Compound & Symmetry & System & Theory & Result \\
\hline
ordered Sn0.25Ge0.75O2 & Immm & valence-band holes & r2SCAN+SOC & (S²σ/τ)_max at T = 300 K 4.8 ×10¹⁰ W/(m K² s); (S²σ/τ)_max at T = 600 K 13 ×10¹⁰ W/(m K² s); (S²σ/τ)_max at T = 900 K 24 ×10¹⁰ W/(m K² s) \\
BeCrLa3S7 & P6_3 & - & r2SCAN & rms atomic displacement of lanthanum per Cartesian direction at 298 K 0.094 angstrom; rms atomic displacement of beryllium per Cartesian direction at 298 K 0.102 angstrom; rms atomic displacement of chromium per Cartesian direction at 298 K 0.079 angstrom; rms atomic displacement of sulfur per Cartesian direction at 298 K 0.093 angstrom \\
AuK5P2 & P6_3/mmc & - & HSE06+SOC & intrinsic Saa(900 K) -536 μV K⁻¹ \\
InAlO3 & R-3 & at 600 K & r2SCAN & κL ∥ a (within one 100 nm grain) 4.3 W/m-K; κL along b in a single 100 nm grain 4.3 W/m-K; phonon thermal conductivity in the c direction inside one 100 nm grain 4.1 W/m-K \\